Within r²SCAN, LiIrTl2H6 (No. 164) is found to have a H 1s electron count per atom (filled states) of 1.2 and a H 1s-band center vs. VBM (occupied states) of -3.20 eV.
Within r²SCAN, Mg2Al5 (No. 15) is found to have an Al 3p electron count per atom (filled states) of 2.4 and an Al 3p-band center vs. E_F (occupied states) of -3.88 eV.